Simulation summary

With LDA, we obtain for a 2D sheet of gallium monotelluride (+2.4% biaxial strain in its plane) a hole mass (harmonic mean over directions) of 1.356 m_e, an energy relative to the unstrained cell of 9.937 meV/atom and a mean in-plane stress, positive in tension of 1.778 N/m.
With PBE, we obtain for Sn3PtS7Se [R3m] (-0.5% uniaxial strain along [0001]) a hole mass (harmonic mean over directions) of 0.844 m_e.
With r2SCAN, we obtain for monoclinic Sc2YLaO6 [No. 8] (+2.25% uniaxial strain along [100], other dimensions held) a hole mass (harmonic mean over directions) of 2.422 m_e, an energy relative to the unstrained cell of 3.595 meV/atom and a uniaxial stress, positive in tension of 4.109 GPa.
With r2SCAN, we obtain for cubic thallium hexachlorostannate [No. 225] (remark: doubtful) a hole mass (harmonic mean over directions) of 1.585 m_e.
With PBE+D2, we obtain for hexagonal Sr2KAsCl2 [No. 187] a hole mass (harmonic mean over directions) of 0.696 m_e.
With PBEsol, we obtain for tetragonal ordered BaZr0.5Ti0.5O3 [No. 123] (+1% biaxial strain in the (100) plane) (remark: doubtful) a hole mass (harmonic mean over directions) of 1.173 m_e.
Calculations on tetragonal ordered Mg0.8Zn0.2O [No. 87] with revPBE (remark: doubtful) yield a hole mass (harmonic mean over directions) of 2.801 m_e.
With PBE, we obtain for monoclinic AlLuS3 [No. 12] a hole mass (harmonic mean over directions) of 0.552 m_e.
Calculations on rhombohedral lead titanium oxide [No. 160] with WC yield a hole mass (harmonic mean over directions) of 0.563 m_e.
Calculations on rhombohedral zinc metasilicate [No. 155] with LDA (remark: doubtful) yield a hole mass (harmonic mean over directions) of 1.329 m_e.
With PBEsol, we obtain for Li2NaAs [Fm-3m] a hole mass (harmonic mean over directions) of 0.267 m_e, a shear modulus (Hill average) of 30.61 GPa, a Young's modulus (Hill average) of 72.44 GPa, an elastic constant C11 of 66.90 GPa and an elastic constant C12 of 23.73 GPa.
With r2SCAN, we obtain for trigonal ordered In0.25Ga0.75P [No. 156] a hole mass (harmonic mean over directions) of 0.299 m_e.
Calculations on tetragonal ordered AlAs0.25Sb0.75 [No. 115] with r2SCAN yield a hole mass (harmonic mean over directions) of 0.203 m_e.
With PBE, we obtain for tetragonal Tl2FBr [No. 123] a hole mass (harmonic mean over directions) of 0.313 m_e.
Calculations on β-HGaO2 [Pmn21] with PBE (remark: doubtful) yield a hole mass (harmonic mean over directions) of 1.056 m_e.
Calculations on ScPb2NbO6 [P4/mmm] with mBJ (remark: doubtful) yield a hole mass (harmonic mean over directions) of 0.600 m_e.
Calculations on a sheet of NbSI2 with r2SCAN (remark: doubtful) yield a hole mass (harmonic mean over directions) of 3.191 m_e.
Calculations on Al2InN3 [P-3m1] (+2% biaxial strain in the (0001) plane) with LDA yield a hole mass (harmonic mean over directions) of 0.789 m_e.
Calculations on trigonal MgGeNP [No. 156] (+2% uniaxial strain along [11-20]) with PBE+SOC yield a hole mass (harmonic mean over directions) of 0.328 m_e.
With PBE, we obtain for rhombohedral AlGaO3 [No. 146] (+1.5% biaxial strain in the (0001) plane) (remark: doubtful) a hole mass (harmonic mean over directions) of 2.381 m_e.
Calculations on trigonal ZnMgAsF [No. 156] with r2SCAN+SOC yield a hole mass (harmonic mean over directions) of 0.710 m_e.
With SCAN, we obtain for magnesiochromite (magnesium chromite) (-2.4% uniaxial strain along [111]) (remark: not the ground state) a hole mass (harmonic mean over directions) of 2.945 m_e, a largest spin moment on one atom of 2.863 μB, an energy relative to the unstrained cell of 5.068 meV/atom and a uniaxial stress, positive in tension of -6.622 GPa. In experiments on unstrained MgCr2O4 (Fd-3m), the ordered moment is 2.63 μB (for Cr, 4.2 K).
Calculations on orthorhombic Zr2Au2K2PN3 [No. 42] with PBEsol yield a hole mass (harmonic mean over directions) of 0.254 m_e.
With optB88-vdW, we obtain for orthorhombic ordered Cd0.8Zn0.2Te [No. 44] (-4.5% biaxial strain in the (001) plane) a hole mass (harmonic mean over directions) of 0.130 m_e.